## hexagonal perovskite Ba3CaRu2O9, neutral V_Ba center (site 1 of 2), 30-atom supercell
r2SCAN results
total magnetic moment per cell: 5.992 μ_B
max. atomic spin moment ms: 1.232 μ_B